1. aqueous Si-O bond scission in Si(CH3)2(OH)-OSiH3 (low-k OSG cluster model) by 2 HF, explicit solvation by 3 extra waters, 1 molar etchant in preassociated form, associative channel: ωB97M-V/C-PCM//B3LYP-D4 (remark: this method missed its lab check; the change with temperature is unreliable) log10 of the per-bond transition state theory rate in s⁻¹ at 80 °C with 1 M preformed etchant complex -0.6
2. Ge(100) 2×1 with both atoms of every dimer bearing one F, etch step (*Ge)2(*GeF)GeF + Br(g) → (*Ge)2GeBrF + *GeF• (Br• breaking the Ge-Ge dimer bond), periodic surface cell, 1.28 nm² in area: r²SCAN+rVV10 (remark: this method missed its lab check on barriers; no saddle was found; semilocal DFT tends to lower or remove radicals' barriers) reaction barrier with respect to the path's starting point 0.00 eV
3. silanol-terminated SiO2 (α-cristobalite, (101) face) with 4.9 single ≡Si–OH sites per nm², V atom (in C6H16O4V; bonded to 4 O, and to O of the surface) of the adsorbed product of the step O-VO(OiPr)2* + H2O → O-V(OH)2(OiPr)2* (earlier: VO(OiPr)3 binds at O-H and loses OiPr as iPrOH), adsorption density 0.61 nm⁻²: r²SCAN ΔSCF on r²SCAN+rVV10 geometries (remark: not checked against measurements; the product may have lower forms; less sure for a transition metal in a compound) initial-state part of the V 2p3/2 shift (relative to V bonded to 4 O in gaseous VO(OiPr)3) 2.35 eV
4. interstitial oxygen in amorphous gallium zinc oxide (Ga:Zn = 5:1), site hosting a peroxo group at defect charge 0, one O having Ga and Zn neighbors at 2.00 and 2.32 Å respectively, its partner two Ga at 1.89 and 1.93 Å: hybrid DFT (HSE06) (remark: a learned potential made the glass; not checked against measurements, and a related check on crystals missed; a single hole may be bound too weakly; one site in one model) Ec − ε(0/-) 1.59 eV, Ec − ε(-/2-) 2.06 eV, ε(0/-) − Ev 1.74 eV, ε(-/2-) − Ev 1.27 eV
5. tetragonal P42/nmc Hf0.5Zr0.5O2 (100) film sandwiched between Ru(0001) electrodes under short-circuit conditions, 8 cation planes thick, ordered alloy, clamped to the polar phase's lattice, pseudocubic indices, fourfold axis in the plane along the polar phase's long axis, hcp Ru strained to fit the film, abrupt single-domain model: r²SCAN+rVV10 (remark: not checked against measurements) lower principal epitaxial strain of the electrode on the film (tensile positive) -5.9 %, maximum principal strain of the electrode matched to the film (tensile positive) 2.7 %
6. nickel monoaluminide (NiAl) in Pm-3m, antimony diffusion via vacancies, Al-site substitutional–vacancy pair, vacancy also on the Al site: DFT (r2SCAN) (remark: not checked against measurements; in the lowest pair an atom of Ni has filled the Al vacancy and left its own site empty) solute–vacancy binding energy (positive = attractive) 0.71 eV
7. self-trapped holes (a peroxide at charge +2) in amorphous Ga-Zn oxide (Ga:Zn = 1:1), avg. of sites at the VB top: DFT (r2SCAN) (remark: a learned potential made the glass; not checked against measurements, and a related check on crystals missed) Ec − ε(2+/0) 1.95 eV, ε(2+/0) − Ev -0.24 eV
8. monoclinic hafnium dioxide in P21/c, magnesium atom occupying a hafnium lattice site complexed with a scandium atom occupying a hafnium lattice site, minimum-energy configuration at every charge state: DFT (r2SCAN) (remark: the supercell may bias an open shell's anisotropy; not checked against measurements) slope of the defect formation energy versus biaxial strain in the (001) plane (tensile positive) for charge state 0 5 meV/%, ∂E_form/∂ε for [100] uniaxial loading with free lateral relaxation, tensile strain positive, charge 0 -63 meV/%
9. the reaction Sc(Me-amd)Cp2(g) + SiH3CH3(g) → ScSi(s) + 5/2 CpH(g) + 3/2 HCN(g) + 9/4 H2(g) + 1/4 N2(g) + CH4(g), Me-amd: N,N'-dimethylacetamidinate: optB88-vdW//rev-vdW-DF2 (remark: this method missed its lab check, putting depositions too far uphill) ΔEel for the reaction 5.74 eV, ΔG at 200 °C with each gas at 1 bar 1.67 eV, ΔG at 300 °C with each gas at 1 bar 0.93 eV, ΔG at 400 °C with each gas at 1 bar 0.20 eV
10. the gas-phase reaction CH2CCHNH2 → CHCCHNH + H2: transition-state theory on PBE0-D3(BJ) with Lindemann falloff (remark: the same calculation in ωB97M-V missed its lab check on main-group rates) log10 of the pressure-dependent rate constant in s⁻¹ at 300 °C and 100 Pa of N2 -14.8
11. the transition state of the gas-phase silylation Ir(cod)Cp + SiH4 → Ir(SiH3)(cod) + CpH, singlet path, step 2 of 2; cod: 1,5-cyclooctadiene: ωB97X-D3(BJ) H-C bond distance (bond that forms during the reaction) 1.52 Å, Mayer bond order for the hydrogen–carbon bond established in the course of the reaction 0.40
12. aqueous [Ti(C2H5NO2)(OH)(H2O)4]²⁺ ion, octahedral, doublet, ligand bound by 1 carboxyl O, protonated at amine N; ligand, in any protonation state: glycinate: ωB97M-V/SMD//B3LYP-D4 with 12 explicit outer waters summed IAO partial charge of the outer waters 0.52 e